Simulation summary

Formula & Symmetry & System & Theory & Remark & Result \\
\hline
TiSn7O16 & Immm & Nd on Sn's site, site 4i at 0 0 0.25 & r2SCAN with HSE06 band edges & further charges may be stable & zero phonon line (electron capture at charge 0) 2.62 eV; relaxation energy (electron capture at charge 0) 0.99 eV; mean phonon energy (electron capture at charge 0) 52 meV; lower bound on the Huang Rhys factor (electron capture at charge 0) 19.2; classical barrier to nonradiative capture (electron capture at charge 0) 0.67 eV; emission peak if radiative (electron capture at charge 0) 1.63 eV \\
cubic perovskite cesium calcium fluoride & Pm-3m & S_F defect & DD-RSH-CAM & further charges may be stable & transition level above valence band (+3/+2) 4.69 eV; transition level below conduction band (+3/+2) 8.21 eV; transition level above valence band (+2/+1) 4.95 eV; transition level below conduction band (+2/+1) 7.95 eV; transition level above valence band (+1/0) 5.95 eV; transition level below conduction band (+1/0) 6.95 eV \\